benzotriazole adsorbed on amorphous SiO2 with 2.1 OSiMe3 and 2.1 OH per nm², coverage 0.69 per nm², intact; r²SCAN+rVV10 (remark: distant slab atoms move, so it may depend on the cell's size; one small patch, and a learned potential made the glass; the surface is metastable, as it has a lower form); shortest hydrogen bond (N-H···O, from the adsorbate's H to the acceptor): 1.96 Å; largest change in N-H bond length on adsorption: 0.012 Å
amorphous Si3N4 with 4.3 NH2 and 4.3 NH per nm², reaction [C5HF6O2]* + MoO2Cl2 → Cl* + [C5HF6O2]MoO2Cl at a full inhibitor layer of hexafluoroacetylacetone (enol) (bound by Hhfac + NH2* → C5HO2F6* + NH3; 1.7 per nm²), less one molecule per cell,, 1.16 nm² cell, gas at 10 Pa; transition-state theory on optB88-vdW//r²SCAN+rVV10 (remark: not checked against measurements; its edge-sharing tetrahedra may be unusually reactive; one patch of a glass that a learned potential made; the slab has a lower form; with estimated vibrations); log10 of the net rate per site in s⁻¹, ignoring competing reactions (250 °C): -13.0; log10 of the net rate per site in s⁻¹, ignoring competing reactions (400 °C): -10.2; log10 of the net rate per site in s⁻¹, ignoring competing reactions (550 °C): -8.3
PtAl2 [Fm-3m], C trapped at a vacancy of Pt, C next to 8 Al; DFT (r2SCAN) (remark: rough, from a coarse k-mesh); relaxation volume: -14.8 Å³
polar orthorhombic (Pca21) HfO₂ with Sc on 6.25% of the cation sites and compensating vacancies on 1.56% of the O sites, (001) film, -3% biaxial strain, one Hf₃₀Sc₂O₆₃ SQS; r²SCAN+rVV10; density: 10.524 g/cm³; effective polar phonon frequency: 336 cm-1
self-supporting (101)-cut sheet of tetragonal anatase (I41/amd) TiO₂ made up of 4 layers of cations, 2×1 slab, coverage of 4 HF per 39 Å² on each face; r²SCAN+rVV10 (remark: not checked against measurements; some molecules are loosely bound and turn easily; sensitive to the arrangement of H); mean Bader charge of O bound to 3 cations (at the face with the higher vacuum level): -1.18 e; mean bond length of OH bound to 2 cations (at the face with the higher vacuum level): 1.95 Å; mean Bader charge of OH bound to 2 cations (at the face with the higher vacuum level): -0.54 e; mean Bader charge of H2O bound to no cations (at the face with the higher vacuum level): 0.09 e
cubic CaF₂, Vac_F-O_F associate, C2v-symmetric defect, net charge 0; RPBE at r²SCAN's lattice; mean distance from O to 4 Ca neighbours (for the defect's O): 2.234 Å
W [Im-3m], step along [1-10] on the (110) surface, unreconstructed, one layer high, from the vicinal (7 7 -2) surface with terraces 11.1 Å wide; LDA on rescaled PBEsol geometries (remark: such dipoles came out smaller than the few measured ones); step dipole moment per period (positive if it lowers the work function): 0.360 D
ReSi [P213], r2SCAN structure; hybrid DFT (HSE06); product ρλ of resistivity and mean free path (constant mean free path): 14.8 ×10⁻¹⁶ Ω m²
MoSi₂ [I4/mmm], point defect Fᵢ; DFT-PBEsol (remark: not checked against measurements); formation energy relative to that of F's most stable site (extreme Mo-rich limit, where a native defect costs no energy): 3.54 eV; formation energy relative to that of F's most stable site (extreme Si-rich limit, where a native defect costs no energy): 4.28 eV; formation energy relative to that of F's most stable site (chemical potentials midway between their two extremes): 2.10 eV
Si, Oᵢ-Fᵢ associate, minimum-energy configuration at every charge state; hybrid DFT (HSE06); transition level above valence band (+1/-1): 0.74 eV; pressure coefficient of the transition level's height above the valence band (+1/-1): -23 meV/GPa; pressure coefficient of the transition level's depth below the conduction band (+1/-1): 5 meV/GPa
clean Cu(111) compared with amorphous HfO₂ with an OH density of 6.7 nm⁻², initial uptake of tetrakis(tert-butoxo)hafnium after the inhibitor bis(dimethylamino)dimethylsilane (100 Pa; a full layer wherever it stays), at 10 Pa precursor; transition-state theory on rev-vdW-DF2//r²SCAN+rVV10 (no better than guessing on published processes) (remark: this method missed its lab check on sticking probabilities; first steps on ideal surfaces, not a film's selectivity; one patch of a glass that a learned potential made; the limits are for a further step that takes 1 s or no time; this approach missed its lab check on selectivity; uptake on HfO2 is rough); lower limit of log10 of the uptake rate on Cu(111) over that on HfO2 (250 °C): 8.8; lower limit of log10 of the uptake rate on Cu(111) over that on HfO2 (350 °C): 5.9; upper limit of log10 of the uptake rate on Cu(111) over that on HfO2 (250 °C): 11.7; upper limit of log10 of the uptake rate on Cu(111) over that on HfO2 (350 °C): 10.2
InP [F4̄3m], sheared along [11̄0] on (110), cell otherwise free to relax; HSE06 on r²SCAN geometries (remark: the same calculation in r2SCAN missed its lab check; another distortion may set in much earlier); ideal shear strength (estimated at r2SCAN's peak strain): 6.48 GPa
the gas-phase dissociation PHBr2 → PBr2 + H; CCSD(T)//ωB97X-D3(BJ) (remark: not checked against measurements); bond dissociation energy at 0 K: 3.06 eV
Pt₂Si(211) surface [I4/mmm], outer planes as cut: Pt/Pt/Si/Pt at depths of 0.0/0.8/1.3/1.7 Å, axes: 4.0 × 4.0 × 6.0 Å; RPBE//rev-vdW-DF2 (remark: not checked against measurements); work function: 5.1 eV [measured: Pt2Si (I4/mmm): work function 5.6 eV (approximate mid-value of reported values)]
electron-induced dipolar dissociation of gaseous ScFCl₂ into Cl⁻ and ScFCl⁺; B2GP-PLYP-D3(BJ)//ωB97X-D3(BJ) (remark: not checked against measurements); thermochemical threshold energy at 0 K: 8.82 eV
amorphous InGaZnO4 of low density (5.24 g/cm³), O atom (bonded to 2 In and 1 Zn; 2.56 Å from the defect) at an O vacancy (charge 0; the missing O was bonded to 1 In, 1 Ga and 1 Zn; nearest metals Ga at 1.4 Å, Zn at 1.8 Å, In at 2.2 Å, Zn at 3.0 Å and In at 3.5 Å); LAK on r²SCAN geometries (remark: such values missed their lab check; a learned potential made the glass); quadrupole coupling C_Q of ¹⁷O: -4.98 MHz
gaseous CF2=C=CF2, name: tetrafluoroallene; ωB97X-D3(BJ); Hirshfeld charge on each F atom: -0.04 e; least positive Hirshfeld charge on one C atom: -0.17 e; most positive Hirshfeld charge on one C atom: 0.17 e
reactant complex of the gas-phase reaction HfCpCl3 + SiH3OH → Hf(OSiH3)Cl3 + CpH, singlet; second reactant: a molecular model of a lone silanol, in its smallest model; surface modeled: silica; ωB97M-V//ωB97X-D3(BJ) (remark: not checked against measurements); enthalpy at 298 K relative to the separated reactants: -48.3 kJ/mol
reaction SiBr* + H* → HBr* + Si* on Si-terminated TaSi₂(101̄2); r²SCAN+rVV10//rev-vdW-DF2 (remark: not checked against measurements); reaction energy (each species adsorbed separately): 1.59 eV
Ru [P6₃/mmc], [0001] tensile deformation with full transverse and shear relaxation; DFT (r2SCAN) (remark: not checked against measurements; approximate; only a few wavevectors were tested); true stress at the first instability (by a soft phonon): 34.7 GPa; engineering tensile strain at the first instability: 7.2 %
unsupported (0001) slab of corundum-type α-Ga₂O₃ (space group R3̄c) containing 5 cation layers, indices defined for lattice constants 5.0, 5.0, 13.4 Å, nothing adsorbed; r²SCAN+rVV10 (remark: this method missed its lab check); change from the bulk in the spacing between cation layers 1 and 2 (counted from the surface, mean of both faces): -20.9 %; change from the bulk in the spacing between cation layers 2 and 3 (counted from the surface, mean of both faces): 3.8 %
SbCl₂⁺ + CF₃ + 2e⁻ channel in electron ionization of gas-phase Sb(CF₃)Cl₂; r²SCAN-D4//ωB97X-D3(BJ) (remark: not checked against measurements); thermochemical threshold energy at 0 K: 10.43 eV
GaN, Vac_Ga-F_N associate, charge 0, spin 1/2, about C1 symmetry, nucleus: F with 3 Ga at 2.06 to 2.11 Å, part of the defect, 3.62 Å from the atom with the most spin; hybrid DFT (HSE06) (remark: in a test radical the isotropic part was over 25% off the all-electron value); principal ¹⁹F hyperfine value (smallest in size): -0.19 MHz; principal ¹⁹F hyperfine value (middle in size): -5.74 MHz; principal ¹⁹F hyperfine value (largest in size): -5.92 MHz; core-polarization part of the isotropic ¹⁹F hyperfine coupling: -0.39 MHz
ordered Sc₀.₁₂₅Al₀.₈₇₅N [Cm], point defect Sn_Sc, ordered alloy; DD-RSH-CAM; distance from the Sn atom to its nearest neighbour, N (charge +1): 2.02 Å; displacement of the Sn atom from the lattice site (charge +1): 0.04 Å; distance from the Sn atom to its nearest neighbour, N (charge -1): 2.11 Å; displacement of the Sn atom from the lattice site (charge -1): 0.12 Å
CHBr⁺ + H + 2e⁻ channel in electron ionization of gaseous CH₂Br; PBE0-D3(BJ)//ωB97X-D3(BJ) (remark: not checked against measurements); thermochemical threshold energy at 0 K: 13.35 eV
F at the coincidence interface of Rh(111) with TiN(001), one solute atom per 1.00 nm², matched at 16:11 surface cells, rotated by 4.3°, TiN strained by 2.4% and -0.8%; DFT (r2SCAN) (remark: this method missed its lab check; an idealized interface, with no sites tried inside the TiN; the host has moments that may be an artifact); Rice-Wang change in the work of separation per solute atom (negative if embrittling) (solute on the TiN fracture surface): -2.92 eV; change in the work of separation per area (solute on the TiN fracture surface): -0.47 J/m²
missing O atom with 2 Cl atoms added, near the boundary of amorphous SiO₂ on amorphous InGaZnO₄, within non-crystalline InGaZnO₄, 0.8 Å from interface no. 1; DFT (r2SCAN) (remark: one site in one model; not checked against measurements); binding energy (positive if bound) relative to 2 free Cl atoms (charge +1 before and after): 4.76 eV
O interstitial in an amorphous In-Zn mixed oxide (In:Zn = 1:3 by moles of metal), charge 0, as a peroxide ion, with O bonded to Zn at 2.06 Å, Zn at 2.06 Å, In at 2.40 Å, and O bonded to Zn at 1.96 Å, Zn at 2.16 Å, Zn at 2.24 Å; DFT (r2SCAN) (remark: a learned potential made the glass); O-O bond length: 1.484 Å; highest harmonic wavenumber of the defect's atoms, with the host held: 855 cm-1; mean Bader charge of that O: -0.70 e
CuAu-ordered Ga₀.₅Al₀.₅As, point defect Ag_Ga, ordered alloy; r²SCAN with HSE06 band edges; zero phonon line (electron capture at charge -1): 0.95 eV; relaxation energy (electron capture at charge -1): 0.13 eV; mean phonon energy (electron capture at charge -1): 31 meV; lower bound on the Huang Rhys factor (electron capture at charge -1): 4.3; classical barrier to nonradiative capture (electron capture at charge -1): 1.26 eV; emission width at 300 K (electron capture at charge -1): 0.21 eV
HfO2 [Pca21], N migration by the vacancy mechanism, path: the lowest for long-range travel along one line, on O's site, paired with a vacancy of O, charge -1; DFT-PBEsol (remark: a change of spin could lower the barrier; a rival form or path lies close; not checked against measurements); migration volume (positive if pressure raises the barrier): 2.4 Å³; slope of the migration barrier with tensile biaxial strain in the (001) plane: 34 meV/%; slope of the migration barrier with tensile strain under uniaxial stress along [100]: 24 meV/%
tetragonal (P42/nmc) ZrO2 with Ga on 6.25% of the cation sites and compensating vacancies on 1.56% of the O sites, clamped to the polar phase's (001) plane at 0% biaxial strain, in its own lowest orientation, one quasi-random Zr30Ga2O63 cell; DFT (r2SCAN) (remark: the same calculation in r2SCAN+rVV10 missed its lab check); mean static permittivity (at fixed strain): 49.0; static permittivity normal to the film (at fixed strain, with its fourfold axis in the film's plane): 64.3; lowest principal static permittivity (at fixed strain): 18.6; middle principal static permittivity (at fixed strain): 59.0; highest principal static permittivity (at fixed strain): 69.3
dissociative attachment process e + NCl₂Br → Br⁻ + NCl₂ in the gas phase; CCSD(T)//ωB97X-D3(BJ) (remark: not checked against measurements); thermochemical threshold energy at 0 K: -2.22 eV